Calculated properties

According to G0W0 from r2SCAN (with r2SCAN's spin-orbit coupling added), monoclinic Ti2HfO6 (space group C2/m, #12) has a theoretical ΔE_g (direct minus fundamental, SOC-corrected G0W0) of 0.15 eV.
According to r2SCAN+rVV10, orthorhombic Be2NH3Te2 (space group Cmc2_1, #36) has a theoretical E_g of 2.64 eV.
At the r2SCAN+rVV10 level, triclinic Bi4Hg3Sb2 (space group P-1, #2) shows a bulk modulus B_0 of 26 GPa.
At the DFT-r2SCAN level, Sc2Ti2N4H (space group Fd-3m) shows a volumetric mass density of 4.72 g cm⁻³, an energy of cohesion of 5.95 eV atom⁻¹ and a density of states at the Fermi level of 0.203 per eV per atom.
According to r2SCAN+rVV10, tetragonal SnRh2ZrSb2 (space group P-4m2, #115) has a G of 41 GPa and a Young's modulus of elasticity of 112 GPa.
At the r2SCAN+rVV10 level, monoclinic Ga2LiCsTe2Se2 (space group P2_1/m, #11) shows a theoretical E_g of 1.42 eV.
According to r2SCAN+rVV10, the (010) surface of CuNbF8 (space group P2/c) has an E_vac − E_CBM (semilocal DFT) of 8.46 eV and an ionization energy (IE) calculated with a semilocal XC functional of 10.27 eV.
At the DFT-r2SCAN level, monoclinic Cu4BaRb2O8 (space group C2/m, #12) shows a G of 22 GPa and a Young's modulus of elasticity of 57 GPa.